According to PBEsol+DMFT at 600 K, paramagnetic, orthorhombic MnVO3 (space group Cmcm, #63) has a largest instantaneous local moment along one axis by DMFT of 4.84 μB, a paramagnet's largest lasting local moment along one axis by DMFT of 4.82 μB and a gap of the paramagnet by DMFT of 1.8 eV.
At the r2SCAN level, ZrCo3Rh4 (space group I4/mmm) shows a largest atomic moment of 2.25 μB, a magnetisation of 0.84 T, a size of the spin polarisation at Fermi level of 45 % and a lead of parallel spins over the best other order of 36 meV per magnetic atom.
According to r2SCAN, monoclinic Sc3O5 (space group C2/c, #15) has a formation energy of -3.49 eV/atom.
At the DD-RSH-CAM with spin-orbit coupling level, trigonal Cd5Se4S (space group P3m1, #156) shows a calculated excess of the least direct gap over the band gap by DD-RSH-CAM of 0.00 eV.
According to r2SCAN+rVV10, trigonal tantalum pentoxide (space group P-3c1, #165) has a formation energy of -3.01 eV/atom. Experimentally, Ta2O5 (phase not stated) has a formation enthalpy of -2060 kJ/mol.
At the r2SCAN level, rhombohedral Ba3B2Te6 (space group R-3c, #167) shows a volume of 37.5 Å³/atom.
At the HSE06 level, rhombohedral chromia (space group R-3c, #167) shows a formation energy of -2.35 eV/atom. Experiment gives it a formation enthalpy of -2.339 eV/atom (hexagonal, 298 K).
At the r2SCAN level, V5Fe10Ga4Si (space group I4/m) shows a bulk modulus of 159 GPa.
According to r2SCAN, trigonal LaCuS2 (space group P3m1, #156) has a mean voltage with Li down to 0.05 V of 1.10 V, a capacity for Li down to 0.05 V of 246 mAh/g and a change of volume with Li down to 0.05 V of 26 %.
At the r2SCAN+rVV10 level, monoclinic Ti2SnO6 (space group P21/c, #14) shows a volume of 10.8 Å³/atom.
At the r2SCAN+rVV10 level, orthorhombic CoNi2P (space group Pnma, #62) shows a calculated band gap of 0.00 eV.
According to AFQMC on cohesion (against r2SCAN), cubic Ba2SrSeO6 (space group Fm-3m, #225) has a correction by AFQMC to the cohesive energy of -0.02 eV per atom.
According to r2SCAN, monoclinic NbWCo2 (space group P21/m, #11) has a density of 11.93 g/cm³, an energy above competing phases of 103 meV/atom, a cohesive energy of 5.93 eV/atom and a states at Fermi level of 0.94 per eV per atom.
According to r2SCAN+rVV10, triclinic RuSi2O7 (space group P1, #1) has a formation energy of -2.16 eV/atom.
According to PBEsol, the (101) surface of NbNiAs (space group Pnma) (no spin) has a surface energy of 1.89 J/m2.
According to r2SCAN+U, tetragonal Y2Cu2O5 (space group P42/m, #84) has a density of 5.99 g/cm³.
At the r2SCAN+U level, rhombohedral manganese metasilicate (space group R-3, #148) shows a density of 4.57 g/cm³ and an energy above competing phases of 113 meV/atom. As measured, MnSiO3 (rhodonite, P-1) has a density of 3.6 g/cm³ (specific gravity, natural gem mineral).
At the r2SCAN level, Ru2AgGe (space group P21) shows a volume of 14.9 Å³/atom.
At the r2SCAN level, Ta2MoN5 (space group C2) shows a formation energy of -0.91 eV/atom.
At the r2SCAN level, monoclinic MgIn2Ga (space group P21/m, #11) shows a volume of 23.2 Å³/atom.
According to HSE06, cubic cobalt(II) oxide (space group Fm-3m, #225) has a calculated least direct gap of 4.24 eV and a density of 6.48 g/cm³. As measured, it has a density of 6.45 g/cm³ (cubic, 298 K).
According to r2SCAN, orthorhombic Ti4GaB6 (space group Cmmm, #65) has a shear modulus of 192.4 GPa and a Young's modulus of 446 GPa.
At the r2SCAN level, trigonal GaSi5 (space group P-3m1, #164) shows a volume of 20.7 Å³/atom.
According to r2SCAN+rVV10, monoclinic AgBi2Te4 (space group Cm, #8) has a formation energy of -0.19 eV/atom.